Calculated properties

[two-component LDA] SrLa2O4 (R-3m): positron bulk lifetime τb = 159 ps
[two-component LDA] BaAg2GeS4 (I-42m): positron bulk lifetime τb = 218 ps